Simulation summary

compound; symmetry; method; E_f [eV per atom]
LiCo2O4; Fd-3m; r2SCAN; -1.52
Lu12Co5Pd2; Imm2; r2SCAN; -0.24
CsKPdAs2; Cmcm; HSEsol; -0.65
Bi3O4I; C2/c; r²SCAN+D4; -1.26
LiMnF3; P1; r2SCAN; -2.97
R8 germanium; R-3; r2SCAN; 0.18
NaLi2VO4; Pmn2_1; PBE; -2.32
Ti2Ni5Pt; Cmcm; PBEsol; -0.59
Al3Si3O3N5; P-6; r2SCAN; -1.93
RbPbI3 (rubidium lead triiodide); Pnma; r²SCAN+rVV10; -1.15
CoGeO3 (cobalt metagermanate); R-3; r2SCAN; -1.55
hilgardite-type Pb2B5O9I; -; r2SCAN; -2.25